At the mBEEF level, Hf6CO2 [P-31m] shows an E_f of -1.43 eV/atom.